Computed values

| compound | case | method | remark | result |
|---|---|---|---|---|
| (2×1) Ge(100) with one hydrogen atom chemisorbed on each atom of the surface dimers | etch step (*Ge)2GeI2 → the surface without it + GeI2(g) (GeI2 leaving; once the site has reacted with 1 HI), simulation box with 1.28 nm² in-plane area | r²SCAN+rVV10 | - | change in supercell dipole along the outward surface normal, from the pre-reaction surface to the post-reaction surface free of gaseous products 0.13 e Å |
| a 6-atom Mn cluster on Si(111), with one CH3 on each top Si atom | lowest form found, unreacted with the surface | rev-vdW-DF2 | the same calculation in r2SCAN+rVV10 missed its lab check; may include a change of the surface itself; includes a change of depth between the clusters; rests on an intact structure that is metastable against reacting with the surface; its magnetic state differs between methods | binding energy relative to separate adsorbed clusters of 4 and 2 atoms (positive if bound) 1.84 eV |